Calculated properties

When NiAl$_{4}$ (I4/m, tetragonal) (-2.4% biaxial strain in the (001) plane) is calculated with r2SCAN, the density of states within about 0.2 eV of the Fermi level is 0.405 states/eV per atom, the energy relative to the unstrained cell is 11.57 meV/atom and the mean in-plane stress, positive in tension is -5.668 GPa. We ran HSEsol+SOC on HfRh$_{4}$Ag$_{2}$Si (P4/mmm, tetragonal) and found that its density of states within about 0.2 eV of the Fermi level is 0.354 states/eV per atom. We ran PBEsol on NiFe (P4/nmm, tetragonal) and found that its density of states within about 0.2 eV of the Fermi level is 0.943 states/eV per atom, its mean Fermi velocity is 2.988 10⁵ m/s, its spin polarisation near the Fermi level is -20.71 % and its largest spin moment on one atom is 2.362 μB. In experiments on Fe0.5Ni0.5 (alloy, Fm-3m), the ordered moment is 2.6 μB (for Fe, neutron diffraction and magnetometry). We ran MS1 on CuCdGe$_{2}$As$_{4}$ (I$\bar{4}$, tetragonal) (+1.2% biaxial strain in the (001) plane) (remark: doubtful: the average over energy may be far from the value at the Fermi level itself, and can even change the other way) and found that its density of states within about 0.2 eV of the Fermi level is 0.471 states/eV per atom. When CaPtGa6 (P4/mmm) (+1% biaxial strain in the (001) plane) is calculated with OFR2, the density of states within about 0.2 eV of the Fermi level is 0.275 states/eV per atom. We ran optB88-vdW on Hf$_{2}$Pt$_{2}$Co$_{2}$ZnGa (P$\bar{4}$m2, tetragonal) (+2.25% uniaxial strain along [110]) and found that its density of states within about 0.2 eV of the Fermi level is 0.596 states/eV per atom, its spin polarisation near the Fermi level is -8.89 % and its largest spin moment on one atom is 0.798 μB. When LaPdPb$_{2}$ (Cmcm, orthorhombic) is calculated with r2SCAN+SOC, the density of states within about 0.2 eV of the Fermi level is 0.408 states/eV per atom. We ran MGGAC on RuRhCo$_{6}$ (Pmm2, orthorhombic) and found that its density of states within about 0.2 eV of the Fermi level is 0.928 states/eV per atom, its spin polarisation near the Fermi level is -39.10 % and its largest spin moment on one atom is 1.958 μB.